Calculated properties

Task: estimate the PBEsol result for ZrPtSn2S8 in C2/m, monoclinic.
Answer: ΔHf -0.7 eV per atom

Q: What does PBEsol+SOC give for FeCo2Ni in P4/mmm, tetragonal?
A: The net magnetic moment μ is 1.6 μB per atom.

Task: estimate the HSE06 result for lithium superoxide (LiO2) in Pnnm, orthorhombic.
Answer: ΔHf -0.7 eV per atom

Task: estimate the rev-vdW-DF2 result for ordered GaTe0.125Se0.5S0.375 in P3m1, trigonal (-1.6% equibiaxial strain in (0001)).
Answer: energy relative to the unstrained structure 4.803 meV atom⁻¹ and mean biaxial stress (tension positive) -1.910 GPa

Task: estimate the LDA result for UHg2 in P6/mmm.
Answer: net magnetic moment μ 1.0 μB per atom

Q: What does r2SCAN+D3(BJ) give for 1T-silicon ditelluride in P-3m1, trigonal (-1.5% uniaxial strain parallel to [11-20])?
A: The mean lateral strain ε_lat is 0.542 %.

Q: What does SCAN give for Sc5As4Se in Immm, orthorhombic (remark: doubtful: it includes the strain energy of another functional's geometry)?
A: The ΔHf is -1.6 eV per atom.

Task: estimate the rev-vdW-DF2 result for ZrNbMn4 in F-43m, cubic (tetrahedral spin order).
Answer: density of states within about 0.2 eV of the Fermi energy 1.805 states/eV per atom and highest spin magnetic moment among all atomic sites 0.029 μ_B

Task: estimate the r2SCAN result for CaMgCo2Si2 in P-3m1, trigonal.
Answer: average volume per atom 16 A^3/atom

Task: estimate the PBEsol result for ordered In0.6Ga0.4P0.4As0.6 in Imm2, orthorhombic.
Answer: ΔHf -0.2 eV per atom

Q: What does PBEsol give for Ba2Zr2S5 in P4/mmm, tetragonal?
A: The B0 is 64 GPa.

Q: What does r2SCAN+rVV10 give for CuAl2-type iron distannide (-0.8% equibiaxial strain in (001))?
A: The density of states within about 0.2 eV of the Fermi energy is 0.431 states/eV per atom, the electron spin polarization in an energy window around EF is -1.36 % and the highest spin magnetic moment among all atomic sites is 2.289 μ_B.
Experimentally, unstrained FeSn2 (tetragonal, I4/mcm) has an ordered moment of 1.6 μB (for Fe, neutron diffraction).